Q: What does PBE give for TaNbC$_2$ [R-3m]?
A: The density of states within about 0.2 eV of the Fermi level is 0.327 states/eV per atom and the mean Fermi velocity is 7.644 10⁵ m/s.

Q: What does GW (G0W0 from PBE) give for HfZrO4 [Pmmn] (+6.75% shear strain between [100] and [001])?
A: The calculated band gap is 5.8 eV.

Task: estimate the PET-OMat-S (machine-learned potential) result for Hg$_5$S$_4$Te [I-4m2].
Answer: shear modulus (Hill average) 13.45 GPa, Young's modulus (Hill average) 36.70 GPa, elastic constant C11 70.83 GPa, elastic constant C12 24.31 GPa, elastic constant C13 39.95 GPa and elastic constant C33 54.92 GPa

Task: estimate the PBEsol result for Mg$_4$CdZnO$_6$ [P2/m] (P = 16 GPa).
Answer: longest distance from Zn to its first shell of neighbours 2.164 Å and change in volume -8.037 %